Simulation summary

W diffusion along the coincident-site Rh(111)/TaN(0001) heterointerface (Ta-terminated, WC-type TaN), 16:13 surface unit cells, twist angle 13.9°, in-plane strain in TaN of 1.5% and 1.5% by PBEsol (remark: the same calculation in r2SCAN missed its lab check; an idealized interface; metastable, as the host can rebuild around the defect) -> segregation energy from its most stable site in bulk Rh (negative if bound) 0.17 eV